DFT results

At the DFT (PBEsol) level, CaPtZn2 (R3m) shows an elastic constant C13 of 25.78 GPa, an elastic constant C33 of 78.09 GPa, an elastic constant C44 of 19.91 GPa, a Poisson's ratio (Hill average) of 0.303, a longitudinal speed of sound in a polycrystal of 3.819 km/s and a transverse speed of sound in a polycrystal of 2.031 km/s. According to DFT (PBEsol), NbFe3Ga2 (P-3m1) has an elastic constant C13 of 130.0 GPa, an elastic constant C33 of 397.7 GPa, an elastic constant C44 of 94.57 GPa, a largest spin moment on one atom of 0.767 μB, a Poisson's ratio (Hill average) of 0.291 and a longitudinal speed of sound in a polycrystal of 6.310 km/s. According to DFT (PBEsol), Hf₂PdCu (P4/mmm, tetragonal) has an elastic constant C13 of 136.6 GPa, an elastic constant C33 of 184.3 GPa, an elastic constant C44 of 50.79 GPa, a Poisson's ratio (Hill average) of 0.385, a longitudinal speed of sound in a polycrystal of 4.006 km/s and a transverse speed of sound in a polycrystal of 1.735 km/s. According to DFT (PBEsol), V₃MnGa₂C₂ (P3m1, trigonal) has an elastic constant C13 of 128.4 GPa, an elastic constant C33 of 313.9 GPa, an elastic constant C44 of 140.5 GPa, a largest spin moment on one atom of 1.457 μB and a Poisson's ratio (Hill average) of 0.232. At the DFT (PBEsol) level, BaSr₃Sb₂O (I4mm, tetragonal) shows an elastic constant C13 of 22.54 GPa, an elastic constant C33 of 60.18 GPa, an elastic constant C44 of 21.39 GPa, a Poisson's ratio (Hill average) of 0.236, a longitudinal speed of sound in a polycrystal of 3.851 km/s and a transverse speed of sound in a polycrystal of 2.263 km/s. At the DFT (PBEsol) level, sodium tetrathiotantalate (I-42m, tetragonal) shows an elastic constant C13 of 20.60 GPa, an elastic constant C33 of 28.99 GPa, an elastic constant C44 of 6.45 GPa, a Poisson's ratio (Hill average) of 0.389, a longitudinal speed of sound in a polycrystal of 3.351 km/s and a transverse speed of sound in a polycrystal of 1.429 km/s. At the DFT (PBEsol) level, RbKCdO₂ (I4mm, tetragonal) shows an elastic constant C13 of 23.91 GPa, an elastic constant C33 of 82.66 GPa, an elastic constant C44 of 9.01 GPa, a Poisson's ratio (Hill average) of 0.311, a longitudinal speed of sound in a polycrystal of 3.440 km/s and a transverse speed of sound in a polycrystal of 1.802 km/s. At the DFT (PBEsol) level, SnSi₅C₆ (R3, rhombohedral) shows an elastic constant C13 of 60.64 GPa, an elastic constant C33 of 487.8 GPa, an elastic constant C44 of 130.7 GPa, a Poisson's ratio (Hill average) of 0.189 and a Vickers hardness (empirical estimate) of 24.21 GPa.